formula; case; theory; remark; layer-projected DOS at the Fermi energy, cation layer 1 [per eV per cation]; layer-projected DOS at the Fermi energy, cation layer 2 [per eV per cation]; layer-projected DOS at the Fermi energy, cation layer 3 [per eV per cation]; layer-projected DOS at the Fermi energy, cation layer 4 [per eV per cation]; layer-projected DOS at the Fermi energy, cation layer 5 [per eV per cation]; layer-projected DOS at the Fermi energy, cation layer 6 [per eV per cation]
wurtzite-type ZnO(0001) capacitor with V-terminated VN(111) electrodes at zero bias; 8 cation planes thick, rock-salt VN strained to fit the film, single domain, planes counted from the interface that the polarization points away from; r2SCAN+rVV10; "not checked against measurements; an electrode reconstructed; an interface reacted"; 0.053; 0.0062; 0.0020; 0.00098; 0.00074; 0.0039
IrAl(001)/PbZr₀.₅Ti₀.₅O₃(001)/IrAl(001) capacitor (P4mm film, Ir-terminated electrodes) under short-circuit boundary conditions; 16 cation planes thick, ending in (Zr,Ti)O2 below and PbO above, ordered alloy, CsCl-type IrAl strained to fit the film, abrupt single-domain model, polarized away from the top interface, planes counted from the interface that the polarization points away from; r2SCAN+rVV10; "not checked against measurements; the electrode is strained by up to 5.7%"; 0.17; 0.033; 0.0088; 0.0012; 0.00060; 4.5e-05
zero-bias junction of FE Hf₀.₅Zr₀.₅O₂(001) (Pca2_1) with Ti-terminated TiN(111) on both sides; 8 cation planes thick, ordered alloy, rock-salt TiN strained to fit the film, abrupt single-domain model, polarization counted from cubic fluorite, with 1/2 H added for each outermost cation at its top interface, polarized away from the top interface, planes counted from the interface that the polarization points away from; r2SCAN+rVV10; "not checked against measurements; the film became distorted at an interface"; 0.27; 0.021; 0.0019; 0.00034; 0.0011; 0.014
a shorted capacitor of tetragonal (P4mm) PbTiO3 (001) between Au(001) electrodes; 17 cation planes thick, ending in PbO, fcc Au strained to fit the film, abrupt single-domain model, planes counted from the interface that the polarization points away from; r2SCAN+rVV10; "not checked against measurements; the electrode is strained by up to 5.7%"; 0.11; 0.023; 0.0038; 0.0011; 0.00012; 6.2e-05
a shorted capacitor of wurtzite AlN (0001) between Ti-ended TiN(111) electrodes; 8 cation planes thick, rock-salt TiN strained to fit the film, abrupt single-domain model, with 2/3 N added for each outermost cation at its top interface, polarized toward the top interface, planes counted from the interface that the polarization points away from; r2SCAN+rVV10; not checked against measurements; 0.016; 0.0010; 0.00014; 1.6e-05; 1.5e-05; 9.4e-05